CaIr₂Al₉ intermetallic [P6/mmm] / MACE-MPA-0 (machine-learned potential) / elastic stiffness constant C44: 49.75 GPa / VRH Poisson's ratio: 0.316
CaZn₂GaAl intermetallic [I4̄m2], (100) surface plane, d_slab = 6.1 Å / HSE06 (remark: doubtful: it includes the strain energy of another functional's geometry) / γ_surf: 1.02 J/m²
VRh₈ intermetallic [I4/mmm] / PBEsol / density of states within about 0.2 eV of the Fermi energy: 1.089 states/eV per atom / G_VRH: 166.8 GPa / Hill Young's modulus E_H: 419.7 GPa / elastic stiffness constant C11: 533.0 GPa / elastic stiffness constant C12: 119.1 GPa / elastic stiffness constant C13: 214.5 GPa
Sc₂PtPd intermetallic [P4/mmm] / r²SCAN+SOC / density of states within about 0.4 eV of the Fermi energy: 0.592 states/eV per atom
Rh2ZnSn4 [R-3m] / r²SCAN+D3(BJ)-ATM / volume per atom: 20.5 Å^3/atom
Mg₂ZnNiO₄ (magnesium zinc nickel oxide) [Cmmm] / LDA (remark: not the ground state) / total magnetic moment per atom: 0.25 Bohr magnetons per atom
BaPtZn3 [I4mm] / r²SCAN (remark: doubtful: it includes the strain energy of another functional's geometry) / E_form: -0.44 eV per atom
BaMgBiF (barium magnesium bismuth fluoride) [P4/nmm], (100) surface plane, d_slab = 9.3 Å / r²SCAN+D3(BJ)-ATM / electron affinity χ: 2.14 eV
TiSiC₂ [P4̄m2], (100) surface plane, d_slab = 4.8 Å / r²SCAN / electron work function: 4.49 eV
Ba₂Ag₃PdZn₄ intermetallic [C222] / PBEsol / K_0: 58 GPa
Nb₆Al₇ intermetallic [R3̄m], cobalt dopant on an aluminum site (CoAl) (6-fold site), 1 in every 28 substituted / PBEsol / substitutional energy: -0.94 eV
B2 RuAl [Pm-3m], Zr substituting for Al, 1 in 16 / HSE06 / density of states within about 0.4 eV of the Fermi energy: 0.603 states/eV per atom
UO2F2 [R-3m], S substituting for O, 1 in 14 / HSE06+D3(BJ) / computed widest band gap in the vicinity of the Fermi level: 3.642 eV / computed E_gap (HOMO-LUMO): 3.642 eV
Cs₂GeBr₃Cl₂I [Cm] / AM05 / computed energy band gap: 0.65 eV
LaAu₁₀Ag₂ intermetallic [P1̄], neutral silver monovacancy (VAg) (site 2 of 2), periodic cell with 26 atoms / r²SCAN / average outward displacement of the defect's nearest neighbors: -0.108 Å / maximum change in position of a host atom: 0.255 Å
Sc₇NiBr₁₂ (scandium nickel bromide) [R3̄], neutral scandium monovacancy (VSc) (next to 6 Br), pure-element reservoirs, 40-atom supercell / PBEsol / defect formation enthalpy ΔH_f: 1.07 eV
Cd4HgS4Te [Cm] / HISS (remark: doubtful) / hole effective mass m_h* harmonically averaged over directions: 0.494 mₑ
barium zinc oxide [Pna2₁], (010) surface plane, d_slab = 11.0 Å / HSE12 / ionization potential: 4.80 eV
InGa₇Se₄S₄ [Pm], bismuth dopant on a selenium site (BiSe) (site 3 of 4), 1 in every 8 substituted / r²SCAN+D3(BJ) / substitutional energy: 2.50 eV
Nb₃VRh₄In₂ intermetallic [Amm2] / r²SCAN / volume per atom: 16.4 Å^3/atom
MgCdZn₄S₆ (magnesium cadmium zinc sulfide) [Cm] / PBEsol / ε_s: 8.6
Sr₂Pd intermetallic [I4/mcm], (100) surface plane, d_slab = 3.7 Å / HISS (remark: doubtful: it includes the strain energy of another functional's geometry) / γ_surf: 0.51 J/m²
IrBi₂ intermetallic [C2/m], (110) surface plane, d_slab = 7.8 Å / PBEsol / γ_surf: 0.97 J/m²
YCu₄Zn₂ intermetallic [I4/mmm], (100) surface plane, d_slab = 9.5 Å / r²SCAN (remark: doubtful) / density of states within about 0.2 eV of the Fermi energy: 0.379 states/eV per atom